| Crystal | Space group | Case | Theory | Refractive index n at 248 nm from the HSE06 band structure | Birefringence at 248 nm from the HSE06 band structure |
|---|---|---|---|---|---|
| ordered Al2Ge0.5Si0.5Te | #121 | wavelength: 248 | HSE06 | 2.86 | 0.041 |
| TlBiS2 | R-3m | wavelength: 248 | HSE06 | 1.59 | 0.032 |